Simulation summary

SnHfPb2O6 in P4/mmm, no. 123; PBE; mean atomic volume: 14.1 Å^3/atom
HgPbSe2 in P3m1; r²SCAN; mean atomic volume: 34.4 Å^3/atom
NbTaN2 in P-6, no. 174, +1.5% equibiaxial strain in (0001); PET-MAD-S 1.6 (machine-learned potential); mean atomic volume: 11.8 Å^3/atom
Mn2RbAsSe in I-4m2, no. 119; LDA (remark: not the ground state); mean atomic volume: 25.2 Å^3/atom